{"formula": "LiNb3O8", "sg": "P21/c", "xc": "r²SCAN shifted to the HSE06 gap", "onset of direct absorption at 1 per μm [eV]": 4.76, "computed onset above band gap [eV]": 0.12, "onset of direct absorption at 10 per μm [eV]": 4.88, "direct absorption at 589 nm [per μm]": 0.00, "efficiency of an ideal solar cell 0.5 μm thick by direct absorption [%]": 0.0}
{"formula": "Rb3LaSc2Se6", "sg": "C2/m, no. 12", "xc": "r²SCAN+rVV10 shifted to the HSE06 gap", "onset of direct absorption at 1 per μm [eV]": 3.19, "computed onset above band gap [eV]": 0.64, "onset of direct absorption at 10 per μm [eV]": 3.30, "direct absorption at 589 nm [per μm]": 0.00, "efficiency of an ideal solar cell 0.5 μm thick by direct absorption [%]": 2.5}
{"formula": "C20H12FeN8Pd", "sg": "P-1", "xc": "r²SCAN+rVV10 shifted to the HSE06 gap", "onset of direct absorption at 1 per μm [eV]": 2.95, "computed onset above band gap [eV]": 0.07, "onset of direct absorption at 10 per μm [eV]": 3.07, "direct absorption at 589 nm [per μm]": 0.00, "efficiency of an ideal solar cell 0.5 μm thick by direct absorption [%]": 5.1}
{"formula": "manganese cordierite Mn2Al4Si5O18", "xc": "r²SCAN+U shifted to the HSE06 gap", "onset of direct absorption at 1 per μm [eV]": 6.99, "computed onset above band gap [eV]": 1.69, "onset of direct absorption at 10 per μm [eV]": 8.01, "direct absorption at 589 nm [per μm]": 0.00, "efficiency of an ideal solar cell 0.5 μm thick by direct absorption [%]": 0.0}
{"formula": "GaAmTeO6", "sg": "P-31c, no. 163", "xc": "r²SCAN shifted to the HSE06 gap", "onset of direct absorption at 1 per μm [eV]": 3.29, "computed onset above band gap [eV]": 0.08, "onset of direct absorption at 10 per μm [eV]": 3.35, "direct absorption at 589 nm [per μm]": 0.00, "efficiency of an ideal solar cell 0.5 μm thick by direct absorption [%]": 1.8}
{"formula": "strontium pyrotantalate", "sg": "C2/m, no. 12", "xc": "r²SCAN shifted to the HSE06 gap", "onset of direct absorption at 1 per μm [eV]": 6.35, "computed onset above band gap [eV]": 0.22, "onset of direct absorption at 10 per μm [eV]": 6.40, "direct absorption at 589 nm [per μm]": 0.00, "efficiency of an ideal solar cell 0.5 μm thick by direct absorption [%]": 0.0}
{"formula": "BaCeO3", "sg": "Pnma", "xc": "r²SCAN shifted to the HSE06 gap", "onset of direct absorption at 1 per μm [eV]": 4.43, "computed onset above band gap [eV]": 0.30, "onset of direct absorption at 10 per μm [eV]": 4.63, "direct absorption at 589 nm [per μm]": 0.00, "efficiency of an ideal solar cell 0.5 μm thick by direct absorption [%]": 0.0}
{"formula": "CsAgH2I4", "sg": "I222", "xc": "r²SCAN+rVV10 shifted to the HSE06 gap", "onset of direct absorption at 1 per μm [eV]": 4.18, "computed onset above band gap [eV]": 0.07, "onset of direct absorption at 10 per μm [eV]": 4.48, "direct absorption at 589 nm [per μm]": 0.00, "efficiency of an ideal solar cell 0.5 μm thick by direct absorption [%]": 0.0}
{"formula": "LiAcOS", "sg": "P4/nmm", "xc": "r²SCAN shifted to the HSE06 gap", "onset of direct absorption at 1 per μm [eV]": 4.82, "computed onset above band gap [eV]": 0.63, "onset of direct absorption at 10 per μm [eV]": 5.19, "direct absorption at 589 nm [per μm]": 0.00, "efficiency of an ideal solar cell 0.5 μm thick by direct absorption [%]": 0.0}
{"formula": "Cs2Pb(CO3)2", "sg": "R-3m", "xc": "r²SCAN shifted to the HSE06 gap+SOC", "onset of direct absorption at 1 per μm [eV]": 4.89, "computed onset above band gap [eV]": 0.13, "onset of direct absorption at 10 per μm [eV]": 5.27, "direct absorption at 589 nm [per μm]": 0.00, "efficiency of an ideal solar cell 0.5 μm thick by direct absorption [%]": 0.0}
{"formula": "YFe(AsO4)2", "sg": "I-4m2", "xc": "r²SCAN+U shifted to the HSE06 gap", "onset of direct absorption at 1 per μm [eV]": 3.63, "computed onset above band gap [eV]": 0.11, "onset of direct absorption at 10 per μm [eV]": 3.80, "direct absorption at 589 nm [per μm]": 0.00, "efficiency of an ideal solar cell 0.5 μm thick by direct absorption [%]": 0.8}
{"formula": "Li2Tl2ThS4", "sg": "C2/m", "xc": "r²SCAN shifted to the HSE06 gap", "onset of direct absorption at 1 per μm [eV]": 3.04, "computed onset above band gap [eV]": 0.42, "onset of direct absorption at 10 per μm [eV]": 3.58, "direct absorption at 589 nm [per μm]": 0.00, "efficiency of an ideal solar cell 0.5 μm thick by direct absorption [%]": 4.3}
{"formula": "Rb2Np3ZrO12", "sg": "R-3m", "xc": "r²SCAN shifted to the HSE06 gap", "onset of direct absorption at 1 per μm [eV]": 4.21, "computed onset above band gap [eV]": 0.73, "onset of direct absorption at 10 per μm [eV]": 4.48, "direct absorption at 589 nm [per μm]": 0.00, "efficiency of an ideal solar cell 0.5 μm thick by direct absorption [%]": 0.1}
{"formula": "C10H15Cl", "sg": "P-1, no. 2", "xc": "r²SCAN+rVV10 shifted to the HSE06 gap", "onset of direct absorption at 1 per μm [eV]": 6.95, "computed onset above band gap [eV]": 0.30, "onset of direct absorption at 10 per μm [eV]": 7.43, "direct absorption at 589 nm [per μm]": 0.00, "efficiency of an ideal solar cell 0.5 μm thick by direct absorption [%]": 0.0}
{"formula": "Zn2(BO3)Br", "sg": "R-3c, no. 167", "xc": "r²SCAN shifted to the HSE06 gap", "onset of direct absorption at 1 per μm [eV]": 4.84, "computed onset above band gap [eV]": 0.07, "onset of direct absorption at 10 per μm [eV]": 5.83, "direct absorption at 589 nm [per μm]": 0.00, "efficiency of an ideal solar cell 0.5 μm thick by direct absorption [%]": 0.0}
{"formula": "YNi2PaO6", "sg": "P21/c, no. 14", "xc": "r²SCAN+U shifted to the HSE06 gap", "onset of direct absorption at 1 per μm [eV]": 4.32, "computed onset above band gap [eV]": 0.10, "onset of direct absorption at 10 per μm [eV]": 4.50, "direct absorption at 589 nm [per μm]": 0.00, "efficiency of an ideal solar cell 0.5 μm thick by direct absorption [%]": 0.0}
{"formula": "Rb6Br2Cl3F", "sg": "C2/m", "xc": "r²SCAN+rVV10 shifted to the HSE06 gap", "onset of direct absorption at 1 per μm [eV]": 5.83, "computed onset above band gap [eV]": 0.07, "onset of direct absorption at 10 per μm [eV]": 6.92, "direct absorption at 589 nm [per μm]": 0.00, "efficiency of an ideal solar cell 0.5 μm thick by direct absorption [%]": 0.0}
{"formula": "HfGeO4", "sg": "I41/amd", "xc": "r²SCAN shifted to the HSE06 gap", "onset of direct absorption at 1 per μm [eV]": 6.45, "computed onset above band gap [eV]": 0.19, "onset of direct absorption at 10 per μm [eV]": 7.19, "direct absorption at 589 nm [per μm]": 0.00, "efficiency of an ideal solar cell 0.5 μm thick by direct absorption [%]": 0.0}
{"formula": "FeGaCl6", "sg": "Cm, no. 8", "xc": "r²SCAN+U+rVV10 shifted to the HSE06 gap", "onset of direct absorption at 1 per μm [eV]": 3.43, "computed onset above band gap [eV]": 0.06, "onset of direct absorption at 10 per μm [eV]": 3.57, "direct absorption at 589 nm [per μm]": 0.00, "efficiency of an ideal solar cell 0.5 μm thick by direct absorption [%]": 1.6}
{"formula": "Nd2Co(SO4)2(TeO3)2", "sg": "P-1", "xc": "r²SCAN+U shifted to the HSE06 gap", "remark": "4f levels left out", "onset of direct absorption at 1 per μm [eV]": 5.10, "computed onset above band gap [eV]": 0.45, "onset of direct absorption at 10 per μm [eV]": 5.92, "direct absorption at 589 nm [per μm]": 0.00, "efficiency of an ideal solar cell 0.5 μm thick by direct absorption [%]": 0.0}
{"formula": "NaCuZnF6", "sg": "P-31c", "xc": "r²SCAN shifted to the HSE06 gap", "onset of direct absorption at 1 per μm [eV]": 3.86, "computed onset above band gap [eV]": 0.05, "onset of direct absorption at 10 per μm [eV]": 3.93, "direct absorption at 589 nm [per μm]": 0.00, "efficiency of an ideal solar cell 0.5 μm thick by direct absorption [%]": 0.1}
{"formula": "CsPaGeO5", "sg": "C2/c, no. 15", "xc": "r²SCAN shifted to the HSE06 gap", "onset of direct absorption at 1 per μm [eV]": 5.37, "computed onset above band gap [eV]": 0.35, "onset of direct absorption at 10 per μm [eV]": 5.64, "direct absorption at 589 nm [per μm]": 0.00, "efficiency of an ideal solar cell 0.5 μm thick by direct absorption [%]": 0.0}
{"formula": "CaLa2TiO6", "sg": "P21/c, no. 14", "xc": "r²SCAN shifted to the HSE06 gap", "onset of direct absorption at 1 per μm [eV]": 5.09, "computed onset above band gap [eV]": 0.11, "onset of direct absorption at 10 per μm [eV]": 5.24, "direct absorption at 589 nm [per μm]": 0.00, "efficiency of an ideal solar cell 0.5 μm thick by direct absorption [%]": 0.0}
{"formula": "K3Co2PaO6", "sg": "C2/m, no. 12", "xc": "r²SCAN+U shifted to the HSE06 gap", "onset of direct absorption at 1 per μm [eV]": 4.40, "computed onset above band gap [eV]": 0.43, "onset of direct absorption at 10 per μm [eV]": 5.01, "direct absorption at 589 nm [per μm]": 0.00, "efficiency of an ideal solar cell 0.5 μm thick by direct absorption [%]": 0.0}